DFT results

When tetragonal AgAlMg<sub>2</sub>Te<sub>4</sub> [No. 121] is calculated with DFT-r2SCAN, the average volume per atom is 32.2 Å^3/atom.